Computed values

According to r2SCAN, a Ga atom (bonded to 5 O; 3.07 Å from the defect) at interstitial H (charge +1; as a hydroxyl; nearest metals Ga at 2.4 Å, In at 2.6 Å, In at 2.8 Å, Zn at 2.9 Å and Ga at 3.1 Å) in amorphous InGaZnO4 generated with a cooling rate of 270 K/ps (remark: such values missed their lab check; a learned potential made the glass) has a ⁷¹Ga quadrupolar coupling constant C_Q of -16.3 MHz and a quadrupolar asymmetry of 0.68. At the scalar-relativistic LDA level, an isolated neutral S–Mn atom pair (most stable electronic state found, E = 0 for the dissociated atoms) (remark: not checked against measurements) shows a pair interaction energy at an interatomic distance of 0.5 Å of 805.2 eV, a pair interaction energy at an interatomic distance of 0.6 Å of 469.0 eV, a pair interaction energy at an interatomic distance of 0.7 Å of 279.7 eV, a pair interaction energy at an interatomic distance of 0.8 Å of 161.5 eV, a pair interaction energy at an interatomic distance of 0.9 Å of 93.83 eV and a pair interaction energy at an interatomic distance of 1 Å of 56.77 eV. At the transition-state theory on ωB97M-V//r2SCAN+rVV10 level, (tert-butyl)phosphine adsorbed on amorphous SiO2 after drying, with exposed, strained Si and a free OH coverage of 1.4 per nm² (cell footprint 1.45 nm², gas pressure set to 10 Pa) (remark: not checked against measurements; one patch of a glass that a learned potential made; the slab has a lower form) shows a log10 of the fractional coverage of physisorbed or chemisorbed intact molecules in equilibrium with the gas at 250 °C, not counting reactions of -2.8. At the CCSD(T)//PBE0-D3(BJ) level, the gas-phase reaction Zr(NMe2)3(OtBu) → Zr(NMe2)3(OH) + Me2C=CH2 (remark: not checked against measurements) shows a one-step enthalpic barrier at 298 K of 264.9 kJ mol⁻¹.